DFT results

| Crystal | Space group | System | Functional | Result |
|---|---|---|---|---|
| monoclinic hafnium oxide | P2₁/c, #14 | iridium at the hafnium position (IrHf), charge state -1 | r2SCAN | O Bader charge (mean of 2 atoms, 2.0 Å from defect centre) -1.17 e; O QTAIM charge (single atom, 2.1 Å from the defect centre, lower-valued of 2 site types there) -1.25 e; Bader charge of one O atom 2.1 Å from the defect center (higher value of the 2 types at that distance) -1.19 e; O Bader charge (mean of 2 atoms, 2.2 Å from defect centre) -1.27 e; O Bader charge (one atom, 2.9 Å from the defect center) -1.29 e; Hf Bader charge (one atom, 3.1 Å from the defect center) 2.64 e |
| quartz (silica) | P3₂21, #154 | vanadium at the silicon position, charge +1, atom: O with 1 Si at 1.68 Å and 1 V at 1.70 Å, 1.7 Å from the defect | r2SCAN | O Bader charge q (ground state) -1.19 e; defect-induced change in the Bader charge on oxygen 0.43 e |
| corundum (alumina) | - | chlorine–germanium defect pair (ClO–GeAl), charge state 0 | r2SCAN | O Bader charge (mean of 2 atoms, 2.2 Å from defect centre) -1.60 e; O Bader charge (mean of 2 atoms, 2.3 Å from defect centre) -1.62 e; Al Bader charge (mean of 2 atoms, 2.5 Å from defect centre) 2.51 e; O Bader charge (one atom, 2.8 Å from the defect center) -1.67 e; O Bader charge (one atom, 3.0 Å from the defect center) -1.59 e; Al Bader charge (one atom, 3.1 Å from the defect center) 2.50 e |
| IGZO (InGaZnO₄) | P2/m, #10 | magnesium–vacancy defect pair (MgZn–VZn), -2 charge state, Ga and Zn arranged in ordered rows | r2SCAN | Bader charge of one O atom 3.4 Å from the defect center (higher value of the 2 types at that distance) -1.22 e; Zn Bader charge (mean of 2 atoms, 3.6 Å from defect centre) 1.33 e; Ga Bader charge (one atom, 4.3 Å from the defect center) 1.92 e |